B4 Co1 Fe3 [#44], +1% [100] uniaxial strain, lateral dimensions fixed | GGA-PBE | total magnetic moment per atom: 0.54 Bohr magnetons per atom
ScGaAl2N4 [P-42m] | GGA-PBEsol | B<sub>0</sub>: 180 GPa